Calculated properties

Q: What does r2SCAN meta-GGA give for KGaSi2O6 (No. 5)?
A: The density is 2.82 g/cm³ and the atomisation energy per atom is 5.64 eV per atom.

Task: estimate the DFT (PBE) result for ScNbBO (No. 63).
Answer: density 5.94 g/cm³, formation energy with respect to competing phases 97 meV atom⁻¹, atomisation energy per atom 6.90 eV per atom and total density of states (TDOS) at E_F 0.30 per eV per atom